Simulation summary

Within r2SCAN on HSE06 geometries, interstitial N next to interstitial N in wurtzite AlN (P63mc) (charge -1, spin 1/2, about C1 symmetry, nucleus: Al with 5 N at 1.90 to 2.00 Å, 1.91 Å from the atom with the most spin) is found to have a Voronoi spin population of the atom of 0.007 electrons.
SiH4 adsorbed on Si-terminated IrSi(011) (axes b < a < c) precovered with 2.5 CH2CHCH2 per nm² (A = 1.57 nm²) was studied in r2SCAN+rVV10//rev-vdW-DF2 (remark: the same calculation in rev-vdW-DF2 missed its lab check on clean surfaces; an adsorbed state may be short-lived), where its change in adsorption energy relative to the clean surface (positive = weaker binding) equals 0.04 eV.
An iridium dopant on a zirconium site in monoclinic zirconium oxide (P2₁/c) (charge +1, spin 1, about C1 symmetry, nucleus: Ir with 6 O at 1.85 to 2.05 Å, part of the defect and with the most spin) was studied in HSE (remark: transition-metal guests' couplings missed their lab check; the ground state is unsure; much of the isotropic part may be the PAW potential's error; the PAW potential made test molecules' isotropic parts too large; the orbital term is left out, and may be large; the isotropic part lacks core polarization; in a test radical the isotropic part was over 25% off the all-electron value), where its ¹⁹³Ir isotropic hyperfine coupling constant A_iso equals -76.2 MHz.
the SiH₂Cl₂* → SiH₂Cl* + Cl* step on NiSi(111) with Ni/Si termination and a dmap precoverage of 1.9 nm⁻² (1.54 nm² cell, dmap: 1-dimethylamino-2-propoxide) was studied in harmonic transition-state theory on r2SCAN+rVV10//rev-vdW-DF2 (remark: the same calculation in rev-vdW-DF2 missed its lab check on clean surfaces' barriers; an adsorbed state may be short-lived; only a state on top of the layer, and a chemisorbed one may have been missed; the layer has a lower arrangement that the search missed; the barrier may be too high, as the path starts above the reactants' lowest state; only an estimate, as no saddle converged), where its log₁₀ of the forward rate constant kf (s⁻¹) at 200 °C equals 7.7, its log₁₀ of the forward rate constant kf (s⁻¹) at 300 °C equals 8.4 and its log₁₀ of the forward rate constant kf (s⁻¹) at 400 °C equals 8.9.
Within LAK on r2SCAN geometries, a Ga atom (bonded to 4 O; 3.89 Å from the defect) at interstitial H (charge -1; as H on metal; nearest metals Ga at 1.7 Å, In at 1.9 Å, In at 2.4 Å, Ga at 2.9 Å and Ga at 3.4 Å) in amorphous In-Ga oxide (In:Ga = 1:2) (remark: such values missed their lab check; a learned potential made the glass; usually not the lowest form at this charge; the sign means little, as η is near 1) is found to have a nuclear quadrupole coupling constant C_Q of ⁷¹Ga of -11.9 MHz.
Na interstitial at the perfect 1/3⟨11-20⟩(0001) screw dislocation in zinc(II) oxide (ZnO) (P6₃mc) (Burgers vector 1/3⟨11-20⟩, line along ⟨11-20⟩, core structure: shuffle set, in the middle of a six-membered ring, one defect per 12.9 Å of line) was studied in r²SCAN, where its nearest-neighbor distance of Na at the dislocation core, charge state +1 equals 2.07 Å, its Loewdin partial charge of the sodium atom at the dislocation core, for overall defect charge +1 equals 0.67 e, its distance r from the core center, most stable site, charge state +1 equals 1.3 Å and its percentage excess in Voronoi volume, in the pristine core, at its preferred site in charge state +1 equals -0.7 %.
Within GGA-PBEsol, an unsupported 1.19-nm-thick nanosheet with (0001) faces, made of cobalt (Co) (P6₃/mmc) (6 atomic planes, ordered array of 9.6 O adatoms per nm² on the upper surface) (remark: this method missed its lab check on elements' work functions) is found to have a work function Φ averaged over both faces of 5.56 eV.
A Cl atom (bonded to Ge of the surface) of reacted SiH3Cl (split into SiH3 (on Ge) and Cl (on Ge)) on bare Ge(100), with buckled dimers (p(2×2)) (coverage 0.78 per nm²) was studied in r2SCAN+rVV10 (remark: other products may be lower), where its adsorbate–substrate bond distance d(Cl–Ge) equals 2.20 Å and its height z (z = 0 at the top heavy atom of the adsorbate-free surface) equals 1.6 Å.